monoclinic Cu₂ZnSi₂ in C2/m, under biaxial strain of -2% in the (001) plane
functional: DFT-HSE06
density of states within about 0.2 eV of the Fermi level: 0.221 states/eV per atom
mean in-plane stress, positive in tension: -3.701 GPa

NiCu in Pm-3m
functional: mBEEF
volume: 10.9 Å³ per atom

tetragonal YbMn₂Ge₂ in I4/mmm, (001) plane strained biaxially by +1.6%, remaining dimensions unchanged
functional: DFT-PBEsol
remark: not the ground state; 4f moments left out
net magnetic moment: 0.82 μB per atom

rhombohedral PdPt₆ in R3̄m
functional: DFT-r2SCAN
volume: 15.4 Å³ per atom